Simulation summary

CCHCHCC(ads) → CCHCHC(ads) + C(ads) on Ru(0001) | optB88-vdW//rev-vdW-DF2 (remark: not checked against measurements) | ΔrE for separately adsorbed species -0.57 eV
surface reaction CH2OH* → CHOH* + H* on the Si-terminated PtSi(011) surface (axes b < a < c) | harmonic transition-state theory on rev-vdW-DF2 (remark: this method missed its lab check on barriers; the barrier may be too low, as DFT didn't follow the whole path) | log10 k_fwd (s⁻¹) at 200 °C 0.5 | log10 k_fwd (s⁻¹) at 300 °C 2.6 | log10 k_fwd (s⁻¹) at 400 °C 4.1 | log10(k_rev/s⁻¹) at 300 °C, per site at unit coverages 5.3
bare RuAl(110) surface, I atom (in I3Ti; bonded to Ti, and to 2 Ru of the surface; one of 2 alike) of reacted TiI4 (split into I3Ti (on Al and Ru) and I (on Al and Ru)), coverage 1.00 per nm² | RPBE ΔSCF on r2SCAN+rVV10 geometries (remark: not checked against measurements; other products may be lower) | core-level I 3d5/2 binding-energy shift (relative to I bonded to Ti in gaseous titanium tetraiodide, after adding the adsorbate-free surface's work function) -1.67 eV
amorphous In-Ga-Zn oxide (In:Ga:Zn = 1:3:2), O atom (bonded to 2 In and 1 Ga; 3.69 Å from the defect) at interstitial H (charge +1; as a hydroxyl; nearest metals Ga at 2.5 Å, In at 2.6 Å, Zn at 2.7 Å, Ga at 2.9 Å and Ga at 3.3 Å) | DFT (r2SCAN) (remark: not checked against measurements; a learned potential made the glass; without the cell's charged background, about 0.2 eV higher per unit of positive charge; with the core hole its sign may differ) | O 1s binding energy shift in the initial-state approximation, relative to the O mean in the pristine film -0.20 eV | initial-state chemical shift of the O 1s XPS binding energy from the same atom's defect-free value -0.05 eV
rearranged form of amorphous Si3N4 with F and NH, after replacing 5.2 N per nm² by 3 F each, 1.16 nm² cell | r2SCAN+rVV10 (remark: a rebuilt layer, which a real surface needn't reach; one patch of a glass that a learned potential made) | ΔE_vac vs. the unmodified surface (referenced to the potential deep in the slab) 1.34 eV
SiO2 (amorphous, dried, strained and exposed Si, free OH: 1.4/nm²), O atom (bonded to C, and to Si of the surface) of intact adsorbed benzaldehyde, coverage 0.69 per nm² | PBEsol ΔSCF on r2SCAN+rVV10 geometries (remark: not checked against measurements; one small patch, and a learned potential made the glass; the surface is metastable, as it has a lower form; at best metastable, as a reacted form is lower) | core-level O 1s binding-energy shift (relative to O bonded to C in gaseous benzaldehyde) 1.86 eV
ZnS (F-43m, no. 216), glide on (111) with slip vector 1/6[11-2], in the glide set, with 10×10²⁰ free electrons per cm³ | DFT (r2SCAN) (remark: not checked against measurements) | unstable stacking fault energy γ_usf with relaxation only normal to the slip plane 758 mJ/m² | position of the unstable stacking fault as a fraction of the slip vector (normal relaxation only) 0.5 | τ_max (relaxed only along the normal) 11.58 GPa | generalised stacking fault energy at complete slip, with relaxation restricted to the normal direction 22.1 mJ/m²
zincblende AlAs, Mo interstitial | DD-RSH-CAM (remark: a lower state may be missing; this method missed its lab check) | q_min (lowest stable charge state) 0.00 e
ZrO2 with the monoclinic P21/c structure, Pb acceptors on 3.12% of the cation sublattice, O-site vacancies (1.56%) providing charge compensation, stress-free, one quasi-random Zr31PbO63 cell | DFT (PBEsol) (remark: not checked against measurements) | mean high-frequency relative permittivity 5.39
tetragonal (P42/nmc) ZrO2 with Pb on 6.25% of the cation sites and compensating vacancies on 3.12% of the O sites, stress-free, one quasi-random Zr30Pb2O62 cell | r2SCAN+rVV10 | cell volume per cation 34.03 Å3
the Σ11 (77-1)/(-5-57)[1-10] asymmetric tilt grain boundary in diamond-cubic Si | DFT (PBEsol) (remark: from thin grains and few k-points, so it can be tenths of an eV off; a lower structure may exist; may depend on the cell's size) | calculated band gap Eg 0.56 eV
the reaction Hacac* → acac* + H* on Si-terminated CoSi2(111), Hacac: acetylacetone (enol), acac: acetylacetonate | optB88-vdW//rev-vdW-DF2 (remark: not checked against measurements) | ΔrE for separately adsorbed species -0.55 eV